Simulation summary

Task: estimate the r2SCAN meta-GGA result for Ag2AuGa2 (space group C2/c).
Answer: imaginary part of the dielectric constant due to interband transitions at 0.5 eV 102, imaginary part of the dielectric constant due to interband transitions at 0.75 eV 73, imaginary part of the dielectric constant due to interband transitions at 1 eV 45, imaginary part of the dielectric constant due to interband transitions at 1.25 eV 42, imaginary part of the dielectric constant due to interband transitions at 1.5 eV 34 and imaginary part of the dielectric constant due to interband transitions at 2 eV 25

Task: estimate the r²SCAN+U+rVV10 result for orthorhombic NH₄MnPO₄·H₂O (space group Pmn2₁).
Answer: net magnetic moment μ 0.00 Bohr magnetons per atom

Q: What does r2SCAN meta-GGA give for tetragonal Ge₂LaMnRu (space group I4̄m2)?
A: The shear modulus μ is 64.1 GPa, the elastic modulus (E) is 161 GPa, the ν is 0.25, the ρ is 7.76 g/cm3, the bulk modulus is 108 GPa and the elastic anisotropy index Aᵁ is 0.36.

Q: What does r2SCAN meta-GGA give for hexagonal Ba₃Ga₃Sr (space group P6₃/mmc)?
A: The bulk modulus B is 23 GPa.

Q: What does r²SCAN+rVV10 give for monoclinic Ge₂P₂S₆ (space group Pc)?
A: The bandgap pressure coefficient α_P is -79.5 meV/GPa, the calculated slope of E_g versus the natural logarithm of volume is 1.23 eV, the calculated change in the smallest direct energy gap per unit volumetric strain is 0.89 eV and the bulk modulus is 15.4 GPa.

Q: What does r2SCAN meta-GGA give for tetragonal Ba₄Cu₂O₉Sm₂ (space group P4̄n2)?
A: The c-axis electron effective mass is 1.1 mₑ.

Task: estimate the r2SCAN meta-GGA result for monoclinic Mo₂RhTa₆ (space group C2/m).
Answer: 5d-projected local density of states at the Fermi level per eV per tantalum atom 0.32, 4d-projected local density of states at the Fermi level per eV per molybdenum atom 0.25 and 4d-projected local density of states at the Fermi level per eV per rhodium atom 0.23

Task: estimate the r2SCAN meta-GGA result for cubic CdDyNi₄ (space group F4̄3m).
Answer: mean atoms-in-molecules (AIM) basin volume for Dy 14.5 Å3, mean atoms-in-molecules (AIM) basin volume for Ni 13.2 Å3 and mean atoms-in-molecules (AIM) basin volume for Cd 16.8 Å3

Task: estimate the r2SCAN meta-GGA result for orthorhombic Al₅LaPd₂ (space group Immm).
Answer: d_NN(Pd–Al) 2.39 Å and d_NN(La–Pd) 3.30 Å

Task: estimate the r²SCAN shifted to the HSE06 gap result for monoclinic O₆Rh₂SnTl₂ (space group C2/m).
Answer: principal refractive index at 589 nm (axis inclined 30° to c) 2.60, refractive index at 589 nm for light polarized along b 2.85 and refractive index at 589 nm in a direction 12° from the a axis 3.10

Task: estimate the HSE06 hybrid DFT result for monoclinic AmF₇K₂ (space group C2/c).
Answer: calculated electronic band gap 2.33 eV

Q: What does r2SCAN meta-GGA give for orthorhombic Ag₅Au₄Ca₂ (space group Fmmm)?
A: The N(E_F) is 0.30 per eV per atom.